Computed values

orthorhombic WMo₂Ge₆ (No. 69)
functional: MS1
remark: doubtful: it includes the strain energy of another functional's geometry
heat of formation: -0.2 eV per atom

monoclinic MgLu₃Rh₃ZnCu (No. 6)
functional: PET-OMAD-S (machine-learned potential)
heat of formation: -0.6 eV per atom

tetragonal ordered Ta₂Se₀.₇₅S₀.₂₅ (No. 107)
functional: mBEEF
remark: doubtful: it includes the strain energy of another functional's geometry
heat of formation: -0.4 eV per atom

RhCo2Ni (I4/mmm)
functional: SevenNet-l3i5 (machine-learned potential)
heat of formation: 0.0 eV per atom